Calculated properties

Calculations on Pd20AgAu3 (I4/mmm, #139) with HSE06 hybrid DFT (remark: doubtful: it includes the strain energy of another functional's geometry) yield a mixing energy relative to Pd5Au and Pd5Ag in the P4/mmm structure of -2.585 meV per atom.